DFT results

RPBE predicts that AlAs (F-43m) (shear plane (110), shear direction [001], remaining stresses zero) has a true (Cauchy) shear stress when sheared by 1.4% of 0.71 GPa, a true (Cauchy) shear stress when sheared by 3.5% of 1.77 GPa, a true (Cauchy) shear stress when sheared by 7% of 3.54 GPa, a true (Cauchy) shear stress when sheared by 10.5% of 5.30 GPa, a true (Cauchy) shear stress when sheared by 14% of 7.03 GPa and a true (Cauchy) shear stress when sheared by 17.5% of 8.72 GPa. DFT (PBEsol) gives an ordered alloy with Bi on 1 of 8 As sites in GaAs (F-43m) (neutral Ga8As7Bi cell of symmetry F-43m, in shear on (111) along [11-2], other stresses relaxed) a true (Cauchy) shear stress when sheared by 1.4% of 0.43 GPa, a true (Cauchy) shear stress when sheared by 3.5% of 1.05 GPa, a true (Cauchy) shear stress when sheared by 7% of 1.96 GPa, a true (Cauchy) shear stress when sheared by 10.5% of 2.72 GPa, a true (Cauchy) shear stress when sheared by 14% of 3.31 GPa and a true (Cauchy) shear stress when sheared by 17.5% of 3.72 GPa. RPBE predicts that an ordered alloy with germanium at a site fraction x = 1/8 on the indium sublattice of InP (F-43m) (electrically neutral F-43m cell of In7GeP8, shear loading along [11-2] on (111), fully relaxed apart from the imposed shear) has a true (Cauchy) shear stress when sheared by 21% of 2.94 GPa, a true (Cauchy) shear stress when sheared by 24.5% of 3.20 GPa, a true (Cauchy) shear stress when sheared by 28% of 3.42 GPa, a true (Cauchy) shear stress when sheared by 31.5% of 3.59 GPa, a true (Cauchy) shear stress when sheared by 35% of 3.67 GPa and a true (Cauchy) shear stress when sheared by 38.5% of 3.64 GPa. RPBE gives SnAg3 (Pmmn) (Strukturbericht D0_a, b < c < a setting, shearing along [100] on (010), other stresses held at zero) a true (Cauchy) shear stress when sheared by 12.2% of 1.94 GPa, a true (Cauchy) shear stress when sheared by 14% of 1.91 GPa and a true (Cauchy) shear stress when sheared by 17.5% of 1.78 GPa. RPBE gives IrAl3 (P63/mmc) (Na3As-type structure, in shear on (11-20) along [1-100], other stresses relaxed) a true (Cauchy) shear stress when sheared by 1.4% of 0.30 GPa, a true (Cauchy) shear stress when sheared by 3.5% of 0.87 GPa, a true (Cauchy) shear stress when sheared by 7% of 2.04 GPa, a true (Cauchy) shear stress when sheared by 10.5% of 2.96 GPa, a true (Cauchy) shear stress when sheared by 14% of 4.40 GPa and a true (Cauchy) shear stress when sheared by 17.5% of 5.49 GPa. RPBE predicts that MgAl2O4 (Fd-3m) (spinel structure, in shear on (111) along [-1-12], other stresses relaxed) (remark: past the first instability in r2SCAN) has a true (Cauchy) shear stress when sheared by 24.5% of 16.3 GPa, a true (Cauchy) shear stress when sheared by 28% of 17.1 GPa, a true (Cauchy) shear stress when sheared by 31.5% of 17.1 GPa, a true (Cauchy) shear stress when sheared by 33.2% of 16.9 GPa and a true (Cauchy) shear stress when sheared by 35% of 16.5 GPa. DFT (PBEsol) predicts that an ordered alloy with oxygen at a site fraction x = 1/8 on the nitrogen sublattice of AlN (P6_3mc) (wurtzite structure, neutral Al8N7O supercell, space group Cm, sheared on (10-10) along [-12-10], all other stress components relaxed) (remark: may be of another magnetic state; the cell distorts with no load, and only one orientation of that was followed) has a true (Cauchy) shear stress when sheared by 1.4% of 1.50 GPa, a true (Cauchy) shear stress when sheared by 3.5% of 3.73 GPa, a true (Cauchy) shear stress when sheared by 7% of 7.22 GPa, a true (Cauchy) shear stress when sheared by 10.5% of 10.3 GPa, a true (Cauchy) shear stress when sheared by 14% of 12.6 GPa and a true (Cauchy) shear stress when sheared by 17.5% of 14.0 GPa. r2SCAN meta-GGA gives Sn4Ni3 (C2/m) (Ni3Sn4-type structure, axes b < c < a, β = 105°, in shear on (001) along [010], other stresses relaxed) a true (Cauchy) shear stress when sheared by 1.4% of 0.94 GPa, a true (Cauchy) shear stress when sheared by 3.5% of 2.33 GPa, a true (Cauchy) shear stress when sheared by 7% of 4.52 GPa, a true (Cauchy) shear stress when sheared by 10.5% of 6.51 GPa, a true (Cauchy) shear stress when sheared by 14% of 8.20 GPa and a true (Cauchy) shear stress when sheared by 16.3% of 8.96 GPa. r2SCAN meta-GGA predicts that AlTi2N (P6_3/mmc) (MAX phase, shear system (0001)[1-100], all other stress components held at zero) has a true (Cauchy) shear stress when sheared by 1.4% of 1.94 GPa, a true (Cauchy) shear stress when sheared by 3.5% of 4.77 GPa, a true (Cauchy) shear stress when sheared by 7% of 9.03 GPa, a true (Cauchy) shear stress when sheared by 10.5% of 12.1 GPa, a true (Cauchy) shear stress when sheared by 12.2% of 12.7 GPa and a true (Cauchy) shear stress when sheared by 12.7% of 12.7 GPa. RPBE gives NbSi2 (P6_222) (C40-type, sheared along [-12-10] on the (0001) plane, remaining stresses relaxed to zero) a true (Cauchy) shear stress when sheared by 1.4% of 1.83 GPa, a true (Cauchy) shear stress when sheared by 3.5% of 4.55 GPa, a true (Cauchy) shear stress when sheared by 7% of 8.96 GPa, a true (Cauchy) shear stress when sheared by 10.5% of 13.1 GPa, a true (Cauchy) shear stress when sheared by 14% of 16.6 GPa and a true (Cauchy) shear stress when sheared by 17.5% of 19.2 GPa. r2SCAN meta-GGA gives TiO2 (P4_2/mnm) (rutile-type structure, shear on (110) along [001], other stresses relaxed) (remark: past the first instability in r2SCAN) a true (Cauchy) shear stress when sheared by 24.5% of 23.2 GPa, a true (Cauchy) shear stress when sheared by 26.2% of 22.7 GPa and a true (Cauchy) shear stress when sheared by 28% of 21.6 GPa. r2SCAN meta-GGA gives BaF2 (Fm-3m) (fluorite-type structure, in shear on (111) along [11-2], other stresses relaxed) (remark: past the peak, where the crystal may have given way; past the first instability in r2SCAN) a true (Cauchy) shear stress when sheared by 35.9% of 6.48 GPa. DFT (PBEsol) predicts that RuO2 (P42/mnm) (rutile-type structure, in shear on (001) along [010], other stresses relaxed) has a true (Cauchy) shear stress when sheared by 1.4% of 1.62 GPa, a true (Cauchy) shear stress when sheared by 3.5% of 4.04 GPa, a true (Cauchy) shear stress when sheared by 7% of 8.08 GPa, a true (Cauchy) shear stress when sheared by 10.5% of 12.1 GPa, a true (Cauchy) shear stress when sheared by 14% of 16.0 GPa and a true (Cauchy) shear stress when sheared by 17.5% of 19.7 GPa. r2SCAN meta-GGA predicts that PdSi (Pnma) (MnP prototype, b < a < c setting, pure shear stress on (001) along [010], other strains free to relax) (remark: the structure may change to another form before the highest stress; past the first instability in r2SCAN) has a true (Cauchy) shear stress when sheared by 31.5% of 7.31 GPa. r2SCAN meta-GGA gives Al3V (I4/mmm) (D0₂₂, shear (001)/[110], all other stress components relaxed) (remark: run without spin, though a magnetic state lies lower at the highest stress) a true (Cauchy) shear stress when sheared by 1.4% of 1.62 GPa, a true (Cauchy) shear stress when sheared by 3.5% of 4.04 GPa, a true (Cauchy) shear stress when sheared by 7% of 7.90 GPa, a true (Cauchy) shear stress when sheared by 10.5% of 11.4 GPa, a true (Cauchy) shear stress when sheared by 14% of 14.6 GPa and a true (Cauchy) shear stress when sheared by 17.5% of 17.1 GPa. DFT (PBEsol) gives PtSi (Pnma) (MnP prototype, b < a < c setting, pure shear stress on (010) along [100], other strains free to relax) (remark: in r2SCAN the structure is unstable, or nearly so, even before it's strained) a true (Cauchy) shear stress when sheared by 33.2% of 6.97 GPa and a true (Cauchy) shear stress when sheared by 35% of 6.22 GPa. RPBE gives NiAl3 (Pnma) (cementite-type structure, axes c < a < b, in shear on (010) along [001], other stresses relaxed) a true (Cauchy) shear stress when sheared by 19.2% of 7.64 GPa and a true (Cauchy) shear stress when sheared by 21% of 7.47 GPa. RPBE predicts that Si (P6_3/mmc) (hexagonal-diamond structure, in shear on (0001) along [2-1-10], other stresses relaxed) has a true (Cauchy) shear stress when sheared by 1.4% of 0.69 GPa, a true (Cauchy) shear stress when sheared by 3.5% of 1.73 GPa, a true (Cauchy) shear stress when sheared by 7% of 3.42 GPa, a true (Cauchy) shear stress when sheared by 10.5% of 5.05 GPa, a true (Cauchy) shear stress when sheared by 14% of 6.54 GPa and a true (Cauchy) shear stress when sheared by 17.5% of 7.76 GPa. RPBE predicts that Al3Ta (I4/mmm) (D0₂₂ structure, P = 4 GPa held constant, shear system (001)[010], other stresses relaxed, stress and strain taken relative to the state at pressure) (remark: past the first instability in r2SCAN) has a true (Cauchy) shear stress when sheared by 24.5% of 17.6 GPa, a true (Cauchy) shear stress when sheared by 28% of 18.1 GPa and a true (Cauchy) shear stress when sheared by 31.5% of 17.6 GPa. r2SCAN meta-GGA gives W5Si3 (I4/mcm) (W5Si3-type, (110)[001] shear, other stress components relaxed) a true (Cauchy) shear stress when sheared by 1.4% of 1.60 GPa, a true (Cauchy) shear stress when sheared by 3.5% of 3.99 GPa, a true (Cauchy) shear stress when sheared by 7% of 7.77 GPa, a true (Cauchy) shear stress when sheared by 10.5% of 11.1 GPa, a true (Cauchy) shear stress when sheared by 14% of 13.7 GPa and a true (Cauchy) shear stress when sheared by 17.5% of 14.6 GPa. DFT (PBEsol) predicts that BeCu (Pm-3m) (shear plane (110), shear direction [1-11], remaining stresses zero) has a true (Cauchy) shear stress when sheared by 1.4% of 0.67 GPa, a true (Cauchy) shear stress when sheared by 3.5% of 1.56 GPa, a true (Cauchy) shear stress when sheared by 7% of 2.87 GPa, a true (Cauchy) shear stress when sheared by 10.5% of 3.86 GPa, a true (Cauchy) shear stress when sheared by 14% of 4.23 GPa and a true (Cauchy) shear stress when sheared by 17.5% of 4.77 GPa. r2SCAN meta-GGA gives Pt2Si (I4/mmm) (shear plane (011), shear direction [11-1], remaining stresses zero) a true (Cauchy) shear stress when sheared by 1.4% of 0.97 GPa, a true (Cauchy) shear stress when sheared by 2.4% of 1.74 GPa, a true (Cauchy) shear stress when sheared by 3% of 2.14 GPa, a true (Cauchy) shear stress when sheared by 3.5% of 2.53 GPa, a true (Cauchy) shear stress when sheared by 4.4% of 3.14 GPa and a true (Cauchy) shear stress when sheared by 5.2% of 3.54 GPa. DFT (PBEsol) gives AlTi (P4/mmm) (L1₀ structure, shear on the (001) plane in the [110] direction, all other stress components relaxed) a true (Cauchy) shear stress when sheared by 1.4% of 1.68 GPa, a true (Cauchy) shear stress when sheared by 3.5% of 4.16 GPa, a true (Cauchy) shear stress when sheared by 7% of 8.03 GPa, a true (Cauchy) shear stress when sheared by 10.5% of 11.4 GPa, a true (Cauchy) shear stress when sheared by 14% of 14.0 GPa and a true (Cauchy) shear stress when sheared by 17.5% of 15.8 GPa. r2SCAN meta-GGA predicts that RuSi (Pm-3m) (in shear on (110) along [1-11], other stresses relaxed) (remark: past the first instability in r2SCAN) has a true (Cauchy) shear stress when sheared by 14% of 17.1 GPa, a true (Cauchy) shear stress when sheared by 17.5% of 18.8 GPa, a true (Cauchy) shear stress when sheared by 19.8% of 19.0 GPa, a true (Cauchy) shear stress when sheared by 21% of 18.9 GPa, a true (Cauchy) shear stress when sheared by 22.8% of 18.6 GPa and a true (Cauchy) shear stress when sheared by 24.5% of 18.1 GPa.